DFT results

LiAgAlInS4 (space group I-4), strained +0.75% in shear between [001] and [100]
functional: DD-r2SCANH
theoretical band gap: 3.66 eV

Mg3Hg3Se5Te (space group P3m1)
functional: PBEsol0
theoretical band gap: 0.83 eV

Cd3Hg2S3Te2 (space group I-4m2)
functional: HSE06 hybrid DFT
theoretical band gap: 0.72 eV

Sr3RuFe2O9 (space group P-3m1), biaxially strained by -0.5% in the (11-20) plane
functional: HSE06 hybrid DFT
theoretical band gap: 0.00 eV